Formula  Symmetry  Theory  Minimum plasma frequency over all directions [eV]  ħω_p (largest principal component) [eV]  ω<sub>p</sub> (E ∥ a) [eV]  ω<sub>p</sub>,b [eV]  Plasma energy along the c direction [eV]  Root-mean-square band velocity at E<sub>F</sub> [10⁵ m/s]
ScPtSi  Pnma  r2SCAN meta-GGA  3.02  5.10  3.11  5.10  3.02  5.17